Calculated properties

crystal  case  functional  remark  log10 of the uptake rate on Cu(111) over that on HfO2 (150 °C)  log10 of the uptake rate on Cu(111) over that on HfO2 (250 °C)  log10 of the uptake rate on Cu(111) over that on HfO2 (350 °C)
clean copper (111) versus OH-terminated amorphous HfO2 (6.7 OH/nm²)  initial uptake of pentakis(dimethylamido)tantalum with no inhibitor, at 10 Pa precursor  transition-state theory on rev-vdW-DF2//r2SCAN+rVV10 (no better than guessing on published processes)  this method missed its lab check on sticking probabilities; first steps on ideal surfaces, not a film's selectivity; one patch of a glass that a learned potential made; this approach missed its lab check on selectivity; uptake on Cu(111) may be too high; uptake on HfO2 may be too high  -0.9  -1.8  -2.2